Computed values

DFT (PBE) gives PbAl₂ZrSe₆ (space group I4̄2m) a density of 5.948 g/cm³, a mean distance to the nearest neighbour of 2.623 Å, a lattice constant a of 6.736 Å, a lattice constant c of 10.17 Å and a mean distance from the Pb site to its 12 nearest neighbours of 3.500 Å. DFT (r2SCAN) predicts that GaBAsSb (space group Pmm2) has an energy of formation of 0.10 eV per atom. BLYP gives Ir₂GeSi (space group P2₁) a computed band gap of 0.00 eV. DFT-LDA predicts that Pd₄AuAgSn₄ (space group Pm) has a lattice constant a of 5.544 Å, a lattice constant b of 4.422 Å, a lattice constant c of 7.573 Å, a density of 10.78 g/cm³, a mean distance to the nearest neighbour of 2.659 Å and a β of the conventional cell of 90.44 °. MACE-MPA-0 (machine-learned potential) predicts that Li₂BiAsO₆ (space group P4/m) has a bulk modulus of 117 GPa. rVV10 predicts that Hf₃TaSe₇Te (space group P3m1) (+3% uniaxial strain along [0001]) has a lattice constant a of 3.742 Å, a lattice constant c of 25.98 Å, a density of 7.364 g/cm³, a mean distance to the nearest neighbour of 2.706 Å, a shortest distance from Se to its first shell of neighbours of 2.671 Å and a longest distance from Se to its first shell of neighbours of 2.700 Å. PET-OMat-S (machine-learned potential) predicts that Al₂PAs (space group R3m) has a shear modulus (Hill average) of 42.63 GPa, a Young's modulus (Hill average) of 107.2 GPa, an elastic constant C11 of 138.1 GPa, an elastic constant C12 of 45.36 GPa, an elastic constant C13 of 37.16 GPa and an elastic constant C33 of 147.5 GPa. SevenNet-l3i5 (machine-learned potential) predicts that Hf2ZrWC4 (space group C2/m) (-1.5% biaxial strain in the (100) plane, other dimensions held) has an energy relative to the unstrained cell of 10.55 meV/atom and a mean in-plane stress, positive in tension of -9.555 GPa. rev-vdW-DF2 predicts that Ti₄Ga₃Al (space group Pmmm) (remark: doubtful: it includes the strain energy of another functional's geometry) has an energy of formation of -0.47 eV per atom. DFT (r2SCAN) gives BiInO₂S (space group I4mm) (remark: doubtful) a hole mass (harmonic mean over directions) of 0.989 m_e. r²SCAN+D3(BJ) gives Hf₂ZrTiO₈ (space group C222) (+1.2% biaxial strain in the (001) plane) a volume of 13.5 Å³ per atom. SevenNet-0+D3(BJ) (machine-learned potential) predicts that TiSiN₂O (space group Cc) has a lowest optical phonon at the zone centre (negative if imaginary) of 136.2 cm⁻¹.